α-cristobalite SiO2(101) slab bearing 4.9 single silanols (≡Si-OH) per square nanometer of surface, band of the O-H stretch of weakly hydrogen-bonded OH bonded to Si (the lower in wavenumber of 2 such; 2 modes per cell) at the reacting site before the step O-H* + MoCl5 → O-MoCl4* + HCl, 1.6 nm² cell by DFT-PBEsol => mean length of the stretching bonds 0.985 Å
Si0.5Ge0.5(100), dimers OH-terminated on Si and H-terminated on Ge, alternating sides along the row, band of the Si-O stretch of OH bonded to Si (mixed with the bend of OH bonded to Si; motion of the slab's own bonds; the higher in wavenumber of 2 such; 3 modes per cell) at the reacting site before the step O-H* + HfCl4 → O-HfCl3* + HCl, 1.2 nm² cell by rev-vdW-DF2 (remark: one random arrangement of the alloy) => mean length of the stretching bonds 1.677 Å
a-InGaZnO4 (6.9 OH/nm²), band of the antisymmetric Al-C stretch of CH3 bonded to Al (mixed with the skeletal bend at Al bonded to two C and two O; one mode per cell) at the reacting site before the step O-H* + O-AlMe2* → (O)2AlMe* + CH4 (earlier: AlMe3 monomer binds at O-H and loses Me as CH4), 1.2 nm² cell by DFT-PBEsol (remark: one small patch, and a learned potential made the glass) => mean length of the stretching bonds 1.972 Å
bare α-Al2O3(0001) slab, band of the symmetric C-H stretch of CH3 bonded to N (2 modes per cell) at the reacting site after the step SiMe2(NMe2)2 → SiMe2(NMe2)* + NMe2*, 1.4 nm² cell by rev-vdW-DF2 (remark: other bonds also changed, which the equation doesn't show; the product may have lower forms) => mean length of the stretching bonds 1.103 Å